First-principles data

Compound, Space group, System, Method, Result
CoNi5Cu4, "P4/mmm, #123", -, vdW-DF-C09, largest spin moment on one atom 1.617 μB
CsK2RhO2, "I4/mmm, #139", +1% (001) biaxial strain, DFT-PBEsol, "largest spin moment on one atom 1.296 μB; energy relative to the unstrained cell 0.611 meV/atom; mean in-plane stress, positive in tension 0.483 GPa"